When CdS (space group F-43m, No. 216) (under [100] uniaxial tensile stress) is calculated with RPBE (remark: the same calculation in r2SCAN missed its lab check; in r2SCAN an instability sets in before the peak), the ideal tensile strength (first maximum of the true stress) is 18.9 GPa. When InAs (space group F-43m, No. 216) (under [211] uniaxial tensile stress) is calculated with HSE06 on r2SCAN geometries (remark: the same calculation in r2SCAN missed its lab check), the theoretical tensile strength (estimated at the strain of the r2SCAN stress peak) is 10.7 GPa. When an ordered alloy with Bi on 1 of 8 N sites in AlN (space group P63mc) (wurtzite structure, neutral Al8N7Bi cell of symmetry P3m1, in tension along [0001], other stresses relaxed) is calculated with DFT-r2SCAN (remark: not checked against measurements; earlier instabilities weren't tested), the ideal tensile strength (first maximum of the true stress) is 21.0 GPa, the nominal tensile strain at the stress maximum is 9.4 % and the change in ideal tensile strength relative to the pure host is -50.8 %. We ran DFT-PBEsol on Ge3N4 (space group P63/m) (β-Si3N4-type structure, in tension along [10-10], other stresses relaxed) (remark: the same calculation in r2SCAN missed its lab check) and found that its ideal tensile strength (first maximum of the true stress) is 35.9 GPa. When SrF2 (space group Fm-3m, No. 225) (cubic fluorite phase, [110] tensile loading, zero lateral and shear stresses) is calculated with HSE06 on r2SCAN geometries (remark: the same calculation in r2SCAN missed its lab check; in r2SCAN an instability sets in before the peak), the theoretical tensile strength (estimated at the strain of the r2SCAN stress peak) is 10.2 GPa.